First-principles data

Formula	Space group	Method	Atomic volume [Å³/atom]
CsAgOsBr6 (cesium silver osmium bromide)	P312, no. 149	r2SCAN+rVV10	37
Y8As3Se5	R-3m, no. 166	r²SCAN	24